DFT results

Formula  Symmetry  System  Method  Remark  Result  experiment
FeIr₅  Cm, monoclinic  -  HSE06  doubtful: it includes the strain energy of another functional's geometry  formation energy -0.05 eV atom⁻¹  -
Mg₃N₂  R3̄c, rhombohedral  -  HSE06  -  formation energy -0.73 eV atom⁻¹  Mg3N2 (Ia-3): formation enthalpy -461.2 kJ/mol (298 K)
HfZrAl  P6₃/mmc, hexagonal  -  r2SCAN-L  -  near-Fermi-level density of states (DOS, window half-width ≈ 0.4 eV) 0.878 states/eV per atom; alloy formation enthalpy from the P63/mmc parent compounds Zr₂Al and Hf₂Al 8.399 meV per atom  -
NbGe₂  P6₄22, hexagonal  -  PBEsol+DMFT  -  largest screened d-shell local moment in the paramagnetic phase 0.113 μ_B; highest instantaneous on-site magnetic moment of the d electrons 1.728 μ_B; mass enhancement m*/m 1.074  -
ordered PtS₀.₅Se₀.₇₅Te₀.₇₅  Pm, monoclinic  I-on-Te substitution (ITe) (site 2 of 3), 8.33% I  rVV10  -  near-Fermi-level density of states (DOS, window half-width ≈ 0.4 eV) 0.349 states/eV per atom  -
ordered WSe₀.₅Te₁.₅  P3̄m1, trigonal  -  rVV10  -  computed widest band gap in the vicinity of the Fermi level 0.396 eV; computed HOMO-LUMO energy gap ΔEHL 0.396 eV  -
ScCoNiGe2  I-4m2  -  HSEsol  -  net spin moment 0.30 μ_B/atom  -
LaBrI₂(001)  P2₁/m, monoclinic  7.5 Å film  SOGGA  doubtful: it includes the strain energy of another functional's geometry  surface energy γ 0.07 J m-2  -
Ba₂CaMg₃  P4/mmm, tetragonal  -  MACE-MPA-0 (machine-learned potential)  -  C44 16.78 GPa; VRH Poisson's ratio 0.216  -
GdRu₂B₂(010)  Fddd, orthorhombic  8.9 Å film  PBEsol  -  WF 4.18 eV  -
MnSbS₂Cl(010)  Pnma, orthorhombic  3.8 Å film  HSE06  not the ground state  largest single-site spin moment (m_max) 4.469 μ_B  -
ordered In₀.₅Al₀.₅P₀.₅Sb₀.₅  Cm, monoclinic  neutral P monovacancy (VP) (site 1 of 4), 32-atom cell  r2SCAN  -  mean radial displacement of the defect's first coordination shell (positive outward) -0.294 Å; largest displacement magnitude among host-lattice atoms 1.092 Å  -
AgCu₂Al(100)  Pmmn, orthorhombic  4.3 Å film  r2SCAN  -  WF 4.46 eV  -
Ru₂PtCuAl₂  Cmmm, orthorhombic  neutral Al monovacancy (VAl), 24-atom cell, from the pure elements  PET-OMAD-S (machine-learned potential)  -  defect formation enthalpy ΔHf 3.96 eV  -
Sc2WBiO8  Cmmm  -  r2SCAN+rVV10  -  near-Fermi-level density of states (DOS, window half-width ≈ 0.4 eV) 0.109 states/eV per atom  -
ZrCu₂Sn(101̄0)  P6₃/mmc, hexagonal  7.4 Å film  r2SCAN  -  near-Fermi-level density of states (DOS, window half-width ≈ 0.2 eV) 0.458 states/eV per atom  -
Mg₃InAlO₆  R3m, rhombohedral  neutral interstitial Mg (Mgᵢ), 33-atom cell  HSE12s  -  computed widest band gap in the vicinity of the Fermi level 1.902 eV; computed HOMO-LUMO energy gap ΔEHL 1.075 eV  -
ZrSbSe  Immm  (100) surface, 7.5 Å film  HSE06  doubtful: it includes the strain energy of another functional's geometry  surface energy γ 1.14 J m-2  -
ordered Sn₀.₂Ge₀.₈Te(010)  Cm, monoclinic  4.2 Å film  HSE06@PBE  -  computed Eg 0.71 eV  -
Zn4STe3  I-42m  (100) surface, 14.7 Å film  PBEsol+D3  -  computed Eg 0.99 eV  -
wurtzite ZnTe  P63mc  Nb substituting for Zn, 1 in 18  r2SCAN  -  total magnetization of the cell 3 μ_B; largest single-site spin moment (m_max) 1.988 μ_B  -
Sc₂CuSe₄  I4₁/amd, tetragonal  Cl-on-Se substitution (ClSe), 1 in 16  r2SCAN  -  cell parameter a 7.705 Å; c-axis lattice parameter 10.92 Å; avg. dopant–NN distance (4 neighbors) 2.771 Å; volumetric strain based on volume per atom 0.585 %  -
Cs₂AuCuSeS  P1, triclinic  -  HSE06  -  volume per atom 38.1 A^3/atom  -
B2 LaTl  -  -  vdW-DF3-opt2  -  near-Fermi-level density of states (DOS, window half-width ≈ 0.4 eV) 0.920 states/eV per atom  -
Mg7ReC12  C2/m  close pair  SevenNet-0+D3(BJ) (machine-learned potential)  -  pair interaction energy (negative = attractive) -0.316 eV  -
ordered Cu₂SiTe₂.₅Se₀.₅  P1, triclinic  -  PET-OMAD-S (machine-learned potential)  -  isotropic shear modulus μ (Hill approximation) 23.29 GPa; E_VRH 61.90 GPa; maximum zone-centre phonon frequency ω_max of the modelled cell 351.8 cm⁻¹; alloy formation enthalpy from the Cc parent compounds Cu₂SiSe₃ and Cu₂SiTe₃ 15.39 meV per atom; VRH Poisson's ratio 0.329; polycrystalline P-wave velocity 3.979 km s⁻¹  -
UPtSn  P6̄2m, hexagonal  -  PBEsol  -  formation energy -0.40 eV atom⁻¹  -
Cu₂ZnGeS₂Te₂  Fmm2, orthorhombic  In-on-Ge substitution (InGe), 1 in 4  r2SCAN+D3(BJ)  -  near-Fermi-level density of states (DOS, window half-width ≈ 0.4 eV) 0.171 states/eV per atom  -
YCd₂BiO₆  R3, rhombohedral  Ti-on-Bi substitution (TiBi), 1 in 4  r2SCAN  -  total magnetization of the cell 1 μ_B; largest single-site spin moment (m_max) 0.206 μ_B  -
FeSb₄  C222₁, orthorhombic  neutral N at an interstitial site (Nᵢ), 30-atom cell  r2SCAN  -  largest displacement magnitude among host-lattice atoms 0.425 Å  -
Ti₄N₃  R3̄m, rhombohedral  -  optPBE-vdW  -  near-Fermi-level density of states (DOS, window half-width ≈ 0.2 eV) 0.579 states/eV per atom  -
Ca₂Rh₆B(111)  Fm3̄m, cubic  4.7 Å film  HSE06  -  computed Eg 0.00 eV  -